Relaxed structures from a DFT study of Ge on Si's site near the interface of SiO2 on Si0.5Ge0.5(001) strained to Si

They can include metastable forms and reference structures, such as a clean host or a free molecule. Learned potentials proposed many of the starting structures, and made any amorphous part.

A periodic cell (Ge45H6O69Si88), relaxed in r2SCAN:
208
Lattice="10.8886 0 0 0 10.8886 0 0.5626 0.159 30.5215" pbc="T T T"
O 2.853 8.144 0.131
O 8.373 2.655 0.26
Si 4.391 4.144 0.635
Si 1.677 7.072 0.581
Si 3.918 9.311 0.623
Si 1.289 1.247 0.713
Si 9.125 9.096 0.746
Si 7.272 1.534 0.767
Si 9.437 3.774 0.844
Si 7.491 7.339 0.76
Si 2.794 5.392 1.871
Ge 5.612 8.226 1.94
Si 8.306 5.489 1.998
Ge 0.132 8.225 1.958
Si 2.789 10.868 1.996
Ge 5.715 2.796 2.052
Si 8.274 10.814 2.119
Ge 0.102 2.643 2.191
Ge 4.209 1.378 3.35
Ge 4.205 6.759 3.306
Si 1.536 4.084 3.405
Ge 9.714 6.783 3.425
Si 1.486 9.54 3.432
Si 7.021 4.15 3.477
Si 6.877 9.545 3.485
Ge 9.62 1.257 3.561
Si 2.881 8.171 4.745
Si 2.894 2.759 4.789
Ge 5.56 5.431 4.832
Si 8.312 8.186 4.792
Si 8.326 2.758 4.86
Ge 0.176 5.398 4.857
Ge 0.149 10.803 4.931
Ge 5.531 10.895 4.866
Ge 1.559 1.375 6.224
Ge 6.969 1.386 6.248
Si 4.204 4.077 6.238
Ge 1.579 6.812 6.22
Ge 6.988 6.816 6.22
Si 4.165 9.506 6.22
Si 9.675 4.061 6.26
Si 9.62 9.476 6.274
Si 2.885 5.417 7.645
Si 8.315 5.403 7.623
Ge 0.163 8.167 7.647
Ge 5.6 8.212 7.628
Si 2.853 10.851 7.63
Si 8.302 10.86 7.644
Ge 0.178 2.741 7.665
Ge 5.599 2.77 7.66
Ge 4.196 1.356 9.02
Ge 4.236 6.804 9.05
Ge 9.667 6.76 9.035
Ge 9.656 1.342 9.061
Si 1.566 4.075 9.059
Si 7.006 4.086 9.064
Si 1.53 9.525 9.051
Si 6.969 9.543 9.058
Si 2.895 8.208 10.44
Si 8.327 8.169 10.402
Ge 5.573 10.891 10.449
Si 2.909 2.744 10.457
Si 8.333 2.744 10.473
Ge 5.629 5.416 10.471
Ge 11.055 5.379 10.458
Ge 11.049 10.845 10.48
Ge 1.591 6.775 11.824
Si 9.629 9.481 11.824
Ge 1.589 1.351 11.868
Ge 6.942 1.393 11.878
Si 4.252 4.074 11.872
Si 9.693 4.051 11.887
Ge 7.036 6.808 11.871
Si 4.198 9.57 11.861
Ge 11.043 8.133 13.183
Ge 5.616 8.241 13.2
Si 8.238 10.792 13.186
Ge 11.1 2.721 13.282
Si 2.94 5.416 13.259
Si 8.377 5.407 13.284
Si 2.903 10.888 13.337
Ge 5.598 2.796 13.373
Ge 9.62 1.24 14.51
Ge 4.283 6.87 14.632
Si 1.506 9.444 14.585
Si 1.646 4.064 14.663
Si 7.046 4.155 14.749
Ge 9.752 6.761 14.693
Si 6.95 9.503 14.69
Ge 4.226 1.392 14.831
Si 10.965 10.726 15.872
Si 8.406 2.669 15.974
Si 2.848 8.178 16.024
Si 8.414 8.209 16.005
Ge 0.307 5.393 16.09
Ge 5.824 5.724 16.114
Si 3.077 2.988 16.237
Ge 5.665 10.878 16.192
O 1.093 0.938 16.536
Si 10.117 3.631 17.239
Si 7.367 1.159 17.426
Si 4.282 4.596 17.385
Si 1.877 6.574 17.438
Si 3.961 9.706 17.398
Si 9.488 9.738 17.384
Si 0.834 2.018 17.717
O 2.337 2.652 17.721
Ge 7.232 7.023 17.697
O 3.11 5.616 17.946
H 2.981 10.701 17.902
O 8.469 10.926 17.913
O 6.61 8.549 18.495
H 9.684 4.041 18.584
O 6.827 1.96 18.744
O 5.104 3.984 18.651
O 10.016 8.904 18.696
O 1.154 7.185 18.763
O 0.362 1.191 19.023
Si 5.193 8.894 19.173
Si 6.367 3.354 19.433
O 7.626 4.392 19.51
Si 10.681 7.651 19.495
O 9.672 6.367 19.573
Si 8.098 5.941 19.721
O 4.698 7.653 20.123
Si 10.953 1.269 20.613
O 5.863 3.046 20.914
O 9.365 1.253 20.962
O 11.071 8.173 20.971
O 0.718 2.649 21.105
Ge 5.462 10.387 21.062
O 7.734 6.326 21.26
O 0.711 10.814 21.26
O 4.401 0.86 21.38
O 3.278 3.184 21.513
O 7.021 0.121 21.583
Si 4.658 2.399 21.777
Si 4.525 7.682 21.757
Si 10.909 9.491 21.9
Si 8.54 0.31 22.012
O 1.48 5.024 21.962
Si 1.77 3.414 22.055
O 2.989 7.28 22.057
O 9.319 9.771 22.071
O 4.919 9.165 22.266
O 5.478 6.589 22.466
Si 6.994 6.093 22.696
Si 2.256 6.105 22.882
O 7.015 4.534 23.151
O 5.153 2.587 23.311
O 0.719 9.224 23.323
O 8.614 0.986 23.478
O 1.518 2.804 23.529
O 3.395 5.257 23.657
O 7.66 6.971 23.883
O 1.282 6.743 23.992
Si 6.19 3.523 24.127
H 1.98 3.18 24.286
Si 0.606 8.119 24.492
O 9.956 7.804 24.777
Si 8.053 1.208 24.967
O 7.162 2.562 24.987
O 5.351 4.441 25.168
Si 3.895 5.13 25.175
Si 8.538 7.226 25.219
O 7.176 10.793 25.418
O 2.768 4.162 25.836
O 1.298 8.668 25.827
O 3.982 6.586 25.857
O 9.322 1.441 25.95
O 8.717 5.815 26.012
O 7.893 8.343 26.204
O 5.389 8.851 26.223
Si 6.844 9.559 26.423
H 2.812 10.621 26.381
O 0.755 2.66 26.661
Si 4.507 7.678 26.932
Si 2.122 9.466 26.963
Si 10.134 2.221 27.105
Si 2.028 3.539 27.126
O 9.345 3.602 27.459
Si 8.958 5.181 27.483
O 3.218 8.417 27.58
O 3.103 2.6 27.883
O 5.254 4.171 27.924
O 6.901 10.184 27.924
O 5.391 6.853 28.025
O 1.612 4.767 28.079
O 1.097 9.989 28.103
O 10.17 6.019 28.198
O 10.29 1.172 28.34
O 5.389 1.469 28.259
O 7.585 5.35 28.318
Si 4.563 2.829 28.535
Si 6.003 5.461 28.591
Si 6.154 0.241 29
Si 0.574 5.524 29.052
Si 10.98 10.787 29.082
O 9.887 9.745 29.689
O 1.397 6.715 29.778
O 5.086 10.222 29.819
H 7.758 7.259 29.851
O 7.242 0.913 29.983
O 4.434 3.127 30.125
O 10.912 4.458 30.124
H 2.443 2.289 30.235
O 5.747 5.391 30.2
O 0.869 0.39 30.408

A periodic cell (Ge45H6O69Si88), relaxed in HSE06:
208
Lattice="10.8886 0 0 0 10.8886 0 0.5626 0.159 30.5215" pbc="T T T"
O 2.873 8.15 0.153
O 8.377 2.666 0.275
Si 4.403 4.155 0.639
Si 1.701 7.078 0.601
Si 3.943 9.31 0.64
Si 1.327 1.218 0.723
Si 7.284 1.537 0.77
Si 7.514 7.341 0.782
Si 9.147 9.1 0.759
Si 9.448 3.778 0.856
Si 2.812 5.398 1.883
Si 8.317 5.487 2.017
Ge 0.144 8.223 1.974
Ge 5.63 8.221 1.954
Si 2.813 10.858 2.02
Ge 5.719 2.793 2.054
Si 8.281 10.815 2.123
Ge 0.119 2.628 2.18
Ge 4.213 6.762 3.32
Ge 4.219 1.38 3.365
Si 1.545 4.079 3.402
Ge 9.72 6.785 3.44
Si 1.495 9.539 3.445
Si 7.022 4.151 3.481
Si 6.886 9.548 3.491
Ge 9.627 1.26 3.561
Si 2.893 2.76 4.794
Ge 5.56 5.427 4.839
Si 2.883 8.168 4.754
Si 8.311 8.188 4.798
Si 8.327 2.758 4.857
Ge 0.18 5.388 4.857
Ge 0.148 10.801 4.934
Ge 5.536 10.892 4.875
Ge 1.554 1.375 6.227
Ge 6.97 1.387 6.25
Si 4.198 4.077 6.242
Ge 1.577 6.807 6.222
Ge 6.981 6.817 6.226
Si 4.16 9.505 6.223
Si 9.668 4.059 6.259
Si 9.613 9.478 6.276
Si 2.876 5.413 7.647
Si 8.307 5.399 7.619
Ge 0.153 8.162 7.641
Ge 5.582 8.207 7.634
Si 2.845 10.846 7.628
Si 8.294 10.857 7.646
Ge 0.164 2.736 7.666
Ge 5.591 2.767 7.657
Ge 4.186 1.351 9.014
Ge 9.654 6.759 9.03
Si 1.516 9.521 9.044
Ge 9.638 1.342 9.065
Si 1.553 4.073 9.054
Si 6.992 4.088 9.057
Ge 4.21 6.803 9.06
Si 6.955 9.541 9.052
Si 2.892 2.738 10.442
Ge 11.039 5.376 10.45
Si 2.857 8.204 10.447
Si 8.305 8.163 10.39
Ge 5.558 10.884 10.444
Si 8.308 2.748 10.468
Ge 5.611 5.411 10.467
Ge 11.03 10.835 10.473
Ge 1.568 1.349 11.849
Ge 1.545 6.774 11.843
Si 9.601 9.473 11.811
Si 4.17 9.567 11.848
Ge 6.919 1.394 11.872
Si 4.226 4.065 11.859
Si 9.666 4.06 11.875
Ge 7.012 6.809 11.864
Si 2.918 5.405 13.245
Ge 10.963 8.113 13.206
Ge 5.585 8.239 13.188
Si 8.226 10.792 13.166
Ge 11.072 2.722 13.252
Si 8.347 5.407 13.276
Si 2.871 10.879 13.316
Ge 5.56 2.784 13.364
Ge 9.612 1.239 14.491
Si 1.597 4.069 14.637
Ge 4.27 6.845 14.617
Si 1.469 9.437 14.551
Si 7.024 4.136 14.723
Si 6.914 9.53 14.659
Ge 4.173 1.384 14.818
Ge 9.642 6.773 14.75
Si 10.938 10.709 15.849
Si 8.376 2.65 15.943
Si 2.81 8.161 15.967
Ge 11.138 5.38 16.069
Ge 5.821 5.693 16.098
Si 8.253 8.22 16.067
Si 3.016 2.985 16.205
Ge 5.623 10.875 16.168
O 1.076 0.858 16.587
Si 10.082 3.603 17.212
Si 4.236 4.585 17.338
Si 9.435 9.735 17.34
Si 7.327 1.156 17.402
Si 1.838 6.566 17.385
Si 3.996 9.586 17.361
Si 0.799 1.997 17.704
O 2.291 2.646 17.689
Ge 6.951 7.142 17.76
O 3.079 5.622 17.891
O 8.429 10.924 17.883
H 3.086 10.537 18.057
O 5.037 3.958 18.607
H 9.65 4.004 18.561
O 6.822 1.996 18.708
O 1.115 7.185 18.704
O 10.004 8.932 18.651
Si 5.363 8.521 18.878
O 11.206 1.234 19.043
Si 6.338 3.391 19.367
O 7.565 4.458 19.412
Si 10.643 7.657 19.425
O 9.606 6.401 19.465
Si 8.029 6.007 19.652
O 6.058 9.795 19.676
O 4.76 7.541 20.051
Si 10.943 1.261 20.63
O 5.862 3.104 20.866
O 11.04 8.15 20.91
O 9.364 1.24 21.029
O 4.503 0.86 21.248
O 0.713 2.617 21.164
O 7.759 6.306 21.238
Ge 5.624 10.434 21.236
O 0.703 10.785 21.228
O 3.276 3.114 21.502
Si 4.693 2.401 21.72
Si 4.556 7.636 21.658
O 7.053 0.183 21.945
Si 10.917 9.452 21.856
O 1.515 4.983 21.988
O 3.033 7.223 21.985
Si 8.632 0.307 22.143
Si 1.788 3.374 22.083
O 4.876 9.153 22.141
O 9.333 9.738 22.076
O 5.534 6.641 22.461
Si 7.034 6.092 22.677
Si 2.311 6.081 22.865
O 7.005 4.537 23.14
O 5.198 2.541 23.251
O 0.747 9.18 23.265
O 8.851 0.938 23.607
O 1.575 2.774 23.564
O 3.458 5.251 23.642
O 7.727 6.943 23.87
O 1.362 6.745 23.978
Si 6.21 3.486 24.09
H 1.993 3.193 24.32
Si 0.654 8.109 24.462
O 10.017 7.767 24.774
O 7.214 2.531 24.913
Si 8.122 1.198 25.016
O 5.346 4.341 25.16
Si 3.931 5.106 25.167
Si 8.588 7.216 25.212
O 7.212 10.795 25.428
O 2.759 4.198 25.832
O 4.071 6.558 25.841
O 1.345 8.706 25.773
O 8.754 5.821 26.033
O 9.31 1.454 26.077
O 7.94 8.353 26.174
O 5.434 8.836 26.222
Si 6.882 9.555 26.426
H 2.854 10.633 26.404
O 0.775 2.679 26.686
Si 4.546 7.663 26.922
Si 2.151 9.465 26.945
Si 2.05 3.561 27.134
Si 10.17 2.243 27.179
O 9.389 3.629 27.518
Si 8.995 5.206 27.511
O 3.239 8.395 27.536
O 3.145 2.63 27.862
O 5.318 4.166 27.934
O 6.912 10.182 27.926
O 5.411 6.849 28.034
O 1.632 4.772 28.103
O 1.107 9.966 28.078
O 10.207 6.048 28.212
O 5.401 1.469 28.281
O 7.62 5.383 28.335
O 10.37 1.194 28.403
Si 4.594 2.841 28.539
Si 6.037 5.467 28.606
Si 6.174 0.239 29.01
Si 0.598 5.537 29.073
Si 11.031 10.767 29.096
O 9.923 9.744 29.703
O 1.431 6.716 29.799
O 5.117 10.222 29.841
H 7.78 7.261 29.875
O 7.265 0.915 29.983
O 4.433 3.158 30.119
O 10.915 4.484 30.142
H 2.488 2.251 30.24
O 5.772 5.396 30.209
O 0.955 0.323 30.414

A periodic cell (Ge45H6O69Si88, charge -1, net moment 1 μB), relaxed in HSE06:
208
Lattice="10.8886 0 0 0 10.8886 0 0.5626 0.159 30.5215" pbc="T T T"
O 2.874 8.155 0.145
O 8.38 2.669 0.273
Si 1.704 7.085 0.612
Si 1.334 1.226 0.737
Si 4.405 4.158 0.654
Si 3.942 9.312 0.651
Si 7.287 1.543 0.783
Si 7.516 7.348 0.797
Si 9.146 9.104 0.77
Si 9.446 3.779 0.87
Si 2.811 5.402 1.89
Si 8.317 5.489 2.024
Ge 0.144 8.23 1.983
Ge 5.628 8.227 1.964
Si 2.814 10.858 2.029
Ge 5.722 2.797 2.066
Si 8.281 10.816 2.131
Ge 0.117 2.628 2.19
Ge 4.211 6.766 3.33
Ge 4.218 1.383 3.376
Si 1.548 4.08 3.406
Ge 9.719 6.789 3.448
Si 7.027 4.155 3.491
Si 1.497 9.541 3.454
Si 6.888 9.551 3.499
Ge 9.622 1.262 3.574
Si 2.893 2.765 4.797
Ge 5.563 5.427 4.847
Si 2.882 8.171 4.758
Si 8.311 8.194 4.797
Si 8.325 2.766 4.863
Ge 0.18 5.384 4.863
Ge 0.148 10.8 4.942
Ge 5.536 10.89 4.883
Ge 1.559 1.377 6.234
Si 4.195 4.077 6.246
Ge 1.582 6.805 6.227
Ge 6.99 6.82 6.233
Si 4.157 9.502 6.23
Ge 6.975 1.388 6.256
Si 9.667 4.057 6.268
Si 9.609 9.476 6.281
Si 2.875 5.406 7.646
Si 8.306 5.393 7.618
Ge 0.152 8.164 7.638
Ge 5.582 8.209 7.634
Si 2.844 10.839 7.629
Si 8.291 10.851 7.643
Ge 0.163 2.738 7.668
Ge 5.59 2.77 7.655
Ge 4.184 1.349 9.013
Ge 9.649 6.758 9.028
Si 1.519 9.517 9.043
Ge 9.633 1.34 9.064
Si 1.558 4.07 9.055
Si 6.997 4.084 9.055
Ge 4.205 6.801 9.06
Si 6.959 9.538 9.053
Si 2.893 2.738 10.44
Ge 11.04 5.372 10.445
Si 2.856 8.204 10.443
Si 8.306 8.164 10.386
Ge 5.558 10.877 10.438
Si 8.308 2.749 10.463
Ge 5.611 5.404 10.46
Ge 11.028 10.827 10.467
Ge 1.571 1.341 11.842
Ge 1.551 6.767 11.838
Si 9.601 9.467 11.81
Si 4.166 9.564 11.842
Ge 6.924 1.388 11.868
Si 4.227 4.059 11.855
Si 9.665 4.057 11.87
Ge 7.016 6.803 11.857
Ge 11.075 2.72 13.24
Si 2.919 5.395 13.238
Ge 10.967 8.109 13.199
Ge 5.585 8.238 13.177
Si 8.228 10.784 13.162
Si 8.345 5.4 13.268
Si 2.869 10.871 13.31
Ge 5.562 2.78 13.357
Ge 9.616 1.235 14.484
Si 1.47 9.432 14.549
Si 1.599 4.062 14.629
Ge 4.268 6.843 14.608
Si 7.025 4.131 14.717
Ge 9.641 6.768 14.741
Si 6.914 9.525 14.653
Ge 4.17 1.381 14.812
Si 10.936 10.7 15.842
Si 8.378 2.645 15.936
Si 2.812 8.158 15.964
Ge 11.14 5.378 16.059
Ge 5.819 5.688 16.087
Si 8.252 8.214 16.059
Si 3.016 2.982 16.198
Ge 5.625 10.874 16.16
O 1.072 0.84 16.602
Si 10.083 3.601 17.201
Si 4.234 4.584 17.328
Si 9.431 9.729 17.331
Si 7.329 1.152 17.395
Si 1.839 6.56 17.377
Si 4.001 9.582 17.356
Si 0.798 1.996 17.698
O 2.291 2.639 17.686
Ge 6.949 7.135 17.752
O 3.079 5.619 17.895
O 8.429 10.92 17.886
H 3.098 10.527 18.07
O 5.036 3.954 18.602
H 9.654 3.999 18.554
O 10 8.928 18.649
O 6.824 1.991 18.707
O 1.113 7.177 18.701
Si 5.367 8.513 18.872
O 11.208 1.25 19.052
Si 6.337 3.387 19.358
O 7.564 4.453 19.418
Si 10.641 7.652 19.416
O 9.604 6.397 19.471
Si 8.024 6.005 19.644
O 6.063 9.786 19.68
O 4.761 7.539 20.055
Si 10.937 1.262 20.633
O 5.857 3.103 20.86
O 11.04 8.146 20.904
O 9.357 1.236 21.032
O 4.502 0.857 21.249
O 0.701 2.612 21.193
O 7.754 6.305 21.236
Ge 5.622 10.429 21.232
O 0.696 10.783 21.227
O 3.27 3.106 21.505
Si 4.692 2.399 21.715
Si 4.555 7.636 21.657
Si 10.913 9.446 21.849
O 7.047 0.176 21.956
O 1.514 4.977 22.002
O 3.033 7.218 21.988
Si 8.628 0.3 22.143
Si 1.787 3.369 22.097
O 4.867 9.154 22.144
O 9.329 9.731 22.074
O 5.534 6.647 22.469
Si 7.034 6.095 22.674
Si 2.313 6.079 22.871
O 7.002 4.54 23.14
O 5.196 2.542 23.247
O 0.745 9.176 23.258
O 8.854 0.927 23.609
O 1.586 2.772 23.58
O 3.461 5.25 23.649
O 7.732 6.942 23.869
O 1.364 6.747 23.984
Si 6.209 3.485 24.088
H 2.003 3.195 24.335
Si 0.655 8.112 24.462
O 10.018 7.771 24.777
O 7.217 2.529 24.904
Si 8.125 1.197 25.017
O 5.346 4.335 25.162
Si 3.934 5.106 25.174
Si 8.589 7.218 25.215
O 7.215 10.797 25.434
O 2.759 4.207 25.841
O 4.082 6.561 25.84
O 1.348 8.717 25.766
O 8.757 5.825 26.035
O 9.315 1.462 26.072
O 7.939 8.356 26.174
O 5.436 8.841 26.23
Si 6.884 9.559 26.436
H 2.862 10.633 26.408
O 0.778 2.685 26.69
Si 4.549 7.665 26.928
Si 2.151 9.469 26.948
Si 2.052 3.567 27.146
Si 10.173 2.248 27.182
O 9.388 3.633 27.514
Si 8.998 5.21 27.516
O 3.235 8.392 27.532
O 3.151 2.635 27.864
O 5.322 4.169 27.936
O 6.916 10.188 27.932
O 5.411 6.85 28.038
O 1.633 4.776 28.113
O 1.103 9.972 28.071
O 10.213 6.05 28.209
O 5.402 1.47 28.282
O 7.62 5.388 28.332
O 10.369 1.194 28.399
Si 4.599 2.845 28.548
Si 6.039 5.469 28.616
Si 6.175 0.244 29.023
Si 0.598 5.542 29.087
Si 11.034 10.771 29.102
O 9.929 9.751 29.708
O 1.431 6.722 29.805
O 5.117 10.224 29.844
H 7.78 7.266 29.89
O 7.265 0.927 29.986
O 4.439 3.163 30.122
O 10.906 4.488 30.144
O 5.775 5.396 30.214
H 2.499 2.263 30.261
O 0.971 0.338 30.402
